According to r²SCAN+rVV10 on r²SCAN geometries, an extra Y atom in amorphous SiOCN with 11% H (charge +2, Fermi level at mid-gap, mean over cells' lowest sites) (remark: not checked against measurements; the glass is a bond-switching model) has a solution energy (against bulk Y) of -0.15 eV and a solution energy (against a free Y atom) of -4.49 eV. According to DFT-HSE06, a complex of an aluminum-on-hafnium substitution and a zirconium-on-hafnium substitution in m-hafnium dioxide (charge 0, spin 1/2, about C1 symmetry, nucleus: Hf with 7 O at 2.02 to 2.29 Å, 2.29 Å from the atom with the most spin) (remark: a lower, rearranged state exists) has a net spin on the atom (in its Voronoi cell) of -0.010 electrons, a net p spin on the atom (in its PAW sphere) of -0.001 electrons and a net d spin on the atom (in its PAW sphere) of -0.009 electrons. According to HISS, Ge on Ga's site next to a vacancy of Ga in wurtzite GaN (P63mc) (net spin 1 μB at charge -1 and 0 μB at charge -2) (remark: this method missed its lab check) has a transition level above valence band (-1/-2) of 2.31 eV and a transition level below conduction band (-1/-2) of 1.74 eV. According to rev-vdW-DF2, the surface reaction Ir(CH$_2$CHCH$_2$)$_3$(ads) → Ir(CH$_2$CHCH$_2$)$_2$(ads) + CH$_2$CHCH$_2$(ads) on CO-covered Ir(111) (5.6 CO per nm²) (slab area 1.61 × 10⁻¹⁴ cm² per cell) (remark: this method missed its lab check on clean surfaces' barriers; the barrier may be too high, as the path starts above the reactants' lowest state; no saddle was found on the path) has an energy of the proposed path's top above the adsorbed reactant of 0.62 eV.